GGA-PBEsol gives TiPdCu$_2$ (#59) a phonon-limited resistivity at 300 K of 27.8 μΩ cm.
r²SCAN predicts that HfGeAs (P4/nmm) has a phonon-limited resistivity at 300 K of 20.4 μΩ cm.